Computed values

Q: What does rev-vdW-DF2//r²SCAN+rVV10 give for the reaction H2O(g) → O(surface) + H2(g) on Ge(100)-(2×1), with one Cl on each dimer atom, after adsorbing 0.8 O per nm² (1.28 nm² cell) (remark: r2SCAN+rVV10 missed its lab check on metals; a rebuilt layer, which a real surface needn't reach)?
A: The integral reaction energy at this coverage, averaged from zero coverage is 0.04 eV.

Task: estimate the r²SCAN+rVV10 result for the reaction HCl(g) → HCl(surface, split or whole) on α-quartz SiO2(10-10) with 7.6 vicinal silanols per nm², after adsorbing 6.1 HCl per nm² (1.31 nm² surface cell) (remark: not checked against measurements).
Answer: integral reaction energy at this coverage, averaged from zero coverage -0.42 eV and avg. reaction energy, initial coverage 4.6 nm⁻², final coverage as stated -0.34 eV